Simulation summary

hexagonal AlTi2N in P63/mmc, MAX phase, (10-10)[-12-10] shear, other stresses relaxed by PBEsol (remark: the same calculation in r2SCAN missed its lab check) → ideal shear strength τ_max (first peak of true stress vs. strain) 22.0 GPa